DFT results

Task: estimate the PBEsol result for TiNi₂Al (space group P4/mmm, tetragonal).
Answer: electronic density of states near the Fermi level (within about 0.2 eV) 0.867 states/eV per atom and average electron speed at the Fermi level 3.121 10⁵ m/s

Q: What does r2SCAN give for Sc₃Pd₂Zn₃Ga (space group P-6, hexagonal) (remark: doubtful)?
A: The electronic density of states near the Fermi level (within about 0.2 eV) is 0.561 states/eV per atom.

Task: estimate the PBEsol result for MgSc₃Pt₂ (space group P4/mmm, tetragonal).
Answer: electronic density of states near the Fermi level (within about 0.2 eV) 0.754 states/eV per atom, Hill-averaged shear modulus G_H 43.69 GPa, modulus of elasticity (Hill average) 113.0 GPa, elastic constant C11 160.1 GPa, elastic constant C12 92.66 GPa and elastic constant C13 64.37 GPa

Task: estimate the vdW-DF-cx result for IrPd₅Si₃ (space group I-4m2, tetragonal).
Answer: electronic density of states near the Fermi level (within about 0.2 eV) 0.335 states/eV per atom

Task: estimate the optB88-vdW result for InB₄N₂P₃ (space group R3m, rhombohedral).
Answer: electronic density of states near the Fermi level (within about 0.2 eV) 0.120 states/eV per atom

Task: estimate the vdW-DF2 result for LaCu₂Ga₂ (space group P4/nmm, tetragonal).
Answer: electronic density of states near the Fermi level (within about 0.2 eV) 0.694 states/eV per atom

Q: What does MS-PBEl give for La3Ni2N3P2 (space group I4/mmm)?
A: The electronic density of states near the Fermi level (within about 0.2 eV) is 0.309 states/eV per atom.

Task: estimate the PBEsol result for Sr₂HfRuO₆ (space group C2/m, monoclinic) (external pressure of 10 GPa).
Answer: electronic density of states near the Fermi level (within about 0.2 eV) 0.262 states/eV per atom, spin polarisation in the vicinity of the Fermi level -91.68 % and largest single-site spin moment (m_max) 1.371 μB

Task: estimate the OFR2 result for Nb₂V₃Mo (space group R-3m, rhombohedral) (constrained to the Nb₂Cr₃Mo lattice).
Answer: electronic density of states near the Fermi level (within about 0.2 eV) 0.713 states/eV per atom

Q: What does optB88-vdW give for SnSSe (space group R3m, rhombohedral)?
A: The electronic density of states near the Fermi level (within about 0.2 eV) is 0.405 states/eV per atom.

Experimentally, MnCo2Si (Fm-3m) has an ordered moment of 3.57 μB (Heusler, for Mn).
Task: estimate the HSE06 result for Heusler MnCo₂Si (space group Fm-3m, cubic).
Answer: electronic density of states near the Fermi level (within about 0.2 eV) 0.203 states/eV per atom, spin polarisation in the vicinity of the Fermi level 66.61 % and largest single-site spin moment (m_max) 3.433 μB

Q: What does WC give for AgCu2GaTe4 (space group I-42m)?
A: The electronic density of states near the Fermi level (within about 0.2 eV) is 0.612 states/eV per atom.

Task: estimate the MVS result for CrNi2AuN (space group P4/mmm) (remark: not the ground state).
Answer: electronic density of states near the Fermi level (within about 0.2 eV) 0.601 states/eV per atom, spin polarisation in the vicinity of the Fermi level -6.72 % and largest single-site spin moment (m_max) 2.879 μB

Task: estimate the r2SCAN+SOC result for Mn₂RuGa (space group P4/mmm, tetragonal) (remark: not the ground state).
Answer: electronic density of states near the Fermi level (within about 0.2 eV) 0.795 states/eV per atom, largest single-site spin moment (m_max) 3.394 μB and largest single-atom μ_orb (magnitude) 0.009 μB

Q: What does SCAN give for Pt₅NiAg₄ (space group P4/mmm, tetragonal)?
A: The electronic density of states near the Fermi level (within about 0.2 eV) is 0.613 states/eV per atom, the spin polarisation in the vicinity of the Fermi level is -19.94 % and the largest single-site spin moment (m_max) is 1.100 μB.

Q: What does r2SCAN+SOC give for Y₂AuPd₃ (space group P4mm, tetragonal) (under uniaxial strain of +1.5% in the [100] direction) (remark: doubtful)?
A: The electronic density of states near the Fermi level (within about 0.2 eV) is 0.402 states/eV per atom.